Computed values

Sc4AsSb2Bi (space group P2/m, #10), 1.5 GPa
functional: SOGGA
electronic density of states near the Fermi level (within about 0.2 eV): 0.194 states/eV per atom

InAlPSb (space group P21/m), +2% biaxial strain in the (001) plane, other dimensions held
functional: LDA
electronic density of states near the Fermi level (within about 0.2 eV): 0.350 states/eV per atom

Co4Ni3Ag (space group P-4m2, #115)
functional: r²SCAN
electronic density of states near the Fermi level (within about 0.2 eV): 0.936 states/eV per atom
spin polarization around the Fermi energy: -72.92 %
largest local spin magnetic moment μ_spin: 1.956 Bohr magnetons

WSi (space group P213, #198), +3% [111] uniaxial strain
functional: LDA
electronic density of states near the Fermi level (within about 0.2 eV): 0.567 states/eV per atom

Co3Sn2Pd2Ni (space group P-4m2)
functional: AM05
electronic density of states near the Fermi level (within about 0.2 eV): 1.383 states/eV per atom
spin polarization around the Fermi energy: -60.65 %
largest local spin magnetic moment μ_spin: 1.359 Bohr magnetons

CuIn2PtO6 (space group R3), on the lattice of CuBi2PtO6
functional: GGA-PBEsol
electronic density of states near the Fermi level (within about 0.2 eV): 0.465 states/eV per atom
spin polarization around the Fermi energy: -82.61 %
largest local spin magnetic moment μ_spin: 0.470 Bohr magnetons

Fe6AlGaB (space group P-6), spins ferromagnetic
functional: r²SCAN
electronic density of states near the Fermi level (within about 0.2 eV): 0.562 states/eV per atom
spin polarization around the Fermi energy: -65.30 %
largest local spin magnetic moment μ_spin: 2.689 Bohr magnetons

UIr3B2 (space group P6/mmm, #191), +1.5% strain along the [0001] axis, no transverse cell relaxation
functional: OFR2
electronic density of states near the Fermi level (within about 0.2 eV): 0.710 states/eV per atom
spin polarization around the Fermi energy: 64.25 %
largest local spin magnetic moment μ_spin: 2.012 Bohr magnetons

1T-Nb2CS2 (space group P-3m1)
functional: HSE06+D3(BJ)
electronic density of states near the Fermi level (within about 0.2 eV): 0.235 states/eV per atom

SiC (space group P-4m2), +0.5% biaxial strain in the (001) plane
functional: BLYP
electronic density of states near the Fermi level (within about 0.2 eV): 0.273 states/eV per atom

Nb5O2 (space group I4/mmm)
functional: r2SCAN+D3(BJ)
electronic density of states near the Fermi level (within about 0.2 eV): 0.582 states/eV per atom
shear modulus (VRH average): 74.07 GPa
Young's modulus (Voigt–Reuss–Hill average): 200.1 GPa
C11: 335.8 GPa
C12: 206.8 GPa
C13: 131.4 GPa

Hf2TlC MAX phase, -3% [0001] uniaxial strain
functional: r²SCAN
electronic density of states near the Fermi level (within about 0.2 eV): 0.241 states/eV per atom
E_strained − E_unstrained: 12.76 meV per atom
uniaxial normal stress (compression negative): -7.593 GPa

ZrTi3Si3Ge (space group Pm, #6), under +1.8% shear between [100] and [010]
functional: LDA
electronic density of states near the Fermi level (within about 0.2 eV): 0.394 states/eV per atom

RuIr (space group Pmma, #51)
functional: r2SCAN+SOC
electronic density of states near the Fermi level (within about 0.2 eV): 0.921 states/eV per atom

La2Rh2PdGe3 (space group Amm2, #38)
functional: r²SCAN
electronic density of states near the Fermi level (within about 0.2 eV): 0.448 states/eV per atom

SrCu3 (space group R-3m, #166)
functional: HSE06
electronic density of states near the Fermi level (within about 0.2 eV): 0.312 states/eV per atom
⟨v_F⟩: 7.857 10⁵ m/s

LaPtSnSi (space group Cmcm), on the lattice of LaPtGeSi
functional: r²SCAN
electronic density of states near the Fermi level (within about 0.2 eV): 0.332 states/eV per atom

Sr2Mo2NO5 (space group P4/mmm)
functional: r²SCAN
electronic density of states near the Fermi level (within about 0.2 eV): 0.239 states/eV per atom

CoNiGeSi (space group Pm, #6), under biaxial strain of -1% in the (001) plane
functional: r²SCAN
electronic density of states near the Fermi level (within about 0.2 eV): 0.323 states/eV per atom
E_strained − E_unstrained: 2.568 meV per atom
mean biaxial stress (tension positive): -3.241 GPa

AuGa (space group Pnma, #62)
functional: HSE06
remark: doubtful: it relaxed to a cell whose proportions differ from the given one's by over 8%
electronic density of states near the Fermi level (within about 0.2 eV): 0.253 states/eV per atom

TaMo2W3Al2 (space group C2, #5), -1.5% biaxial strain in (001), no Poisson relaxation
functional: r²SCAN
electronic density of states near the Fermi level (within about 0.2 eV): 0.280 states/eV per atom
E_strained − E_unstrained: 14.46 meV per atom
mean biaxial stress (tension positive): -9.930 GPa

Ti2Co (space group I4/mmm, #139), +1.2% [110] uniaxial strain
functional: HSE03
electronic density of states near the Fermi level (within about 0.2 eV): 0.618 states/eV per atom
spin polarization around the Fermi energy: 13.54 %
largest local spin magnetic moment μ_spin: 1.670 Bohr magnetons
E_strained − E_unstrained: 1.351 meV per atom
uniaxial normal stress (compression negative): 2.383 GPa

USbAs (space group P4/nmm, #129)
functional: AM05
electronic density of states near the Fermi level (within about 0.2 eV): 2.339 states/eV per atom
spin polarization around the Fermi energy: 78.47 %
largest local spin magnetic moment μ_spin: 1.388 Bohr magnetons

tungsten hemiboride (space group I4/mcm, #140), 9 GPa
functional: HSE06
electronic density of states near the Fermi level (within about 0.2 eV): 0.421 states/eV per atom

FePt2Ni4 (space group C2/m, #12)
functional: r²SCAN
electronic density of states near the Fermi level (within about 0.2 eV): 0.937 states/eV per atom
spin polarization around the Fermi energy: -68.69 %
largest local spin magnetic moment μ_spin: 3.258 Bohr magnetons

Pt5Au (space group Cmmm, #65)
functional: WC
electronic density of states near the Fermi level (within about 0.2 eV): 1.386 states/eV per atom

BaPdIrSi2 (space group I-4m2, #119)
functional: GGA-PBEsol
electronic density of states near the Fermi level (within about 0.2 eV): 0.595 states/eV per atom

Nb6InGa (space group Pm-3, #200), +2.4% strain along the [111] axis, no transverse cell relaxation
functional: GGA-PBEsol
remark: doubtful: the cells may differ in a second way, such as a distortion that only some of them made, so their differences needn't come from the stated change
electronic density of states near the Fermi level (within about 0.2 eV): 1.375 states/eV per atom
E_strained − E_unstrained: 4.080 meV per atom

Ga3S4 (space group C2/m)
functional: HSE06
electronic density of states near the Fermi level (within about 0.2 eV): 0.125 states/eV per atom

Mo2NbGe2 (space group P4/mbm, #127)
functional: AM05
remark: doubtful
electronic density of states near the Fermi level (within about 0.2 eV): 0.867 states/eV per atom

MoRu2Co (space group Pmm2, #25)
functional: GGA-PBEsol
electronic density of states near the Fermi level (within about 0.2 eV): 0.858 states/eV per atom

auricupride (AuCu3), under +2.4% shear between [001] and [110]
functional: GGA-PBEsol
electronic density of states near the Fermi level (within about 0.2 eV): 0.292 states/eV per atom
⟨v_F⟩: 8.512 10⁵ m/s
E_strained − E_unstrained: 1.320 meV per atom
shear stress σ_s: 1.667 GPa